First-principles data

- monoclinic MgPd2Cu in No. 12, Li at the Cu position, substituted fraction x = 1/8: HSE density of electronic states g(E) within roughly 0.4 eV on either side of the Fermi level 0.165 states/eV per atom
- (110)-oriented tetragonal TiTa2NbC4 surface in No. 123, 11.0-Å-thick slab: mTASK density of electronic states g(E) within roughly 0.2 eV on either side of the Fermi level 0.345 states/eV per atom
- tetragonal Ti3Fe2Ga in No. 123: rMS-RPBEl density of electronic states g(E) within roughly 0.2 eV on either side of the Fermi level 0.501 states/eV per atom
- monoclinic InAl2B3N6 in No. 8: HSE computed largest spacing between adjacent energy levels near the Fermi level 2.828 eV, computed energy gap between occupied and unoccupied states 2.828 eV